DFT results

Q: What does DFT-PBEsol give for the band of the antisymmetric P-H stretch of PH2 bonded to Ge (one mode per cell) at the reacting site after the step PH3(g) → PH2* + H* (at the two atoms of one dimer (bare Ge and bare Ge)) on clean Si(001)-2×1 (2.4 nm² cell) (remark: not checked against measurements; the product may have lower forms; rough, from few k-points)?
A: The infrared band strength per cell, summed over the two in-plane axes is 13 km/mol.

Q: What does DFT-PBEsol give for the band of the symmetric Si-H stretch of SiH2 bonded to I and O (one mode per cell) at the reacting site after the step O-H* + SiH2I2 → O-SiH2I* + HI on Q³ α-cristobalite SiO2(101) surface (4.9 SiOH nm⁻²) (slab model with a cell area of 1.6 nm²) (remark: not checked against measurements; the product may have lower forms)?
A: The IR intensity per cell with the field normal to the surface is 4.7 km/mol.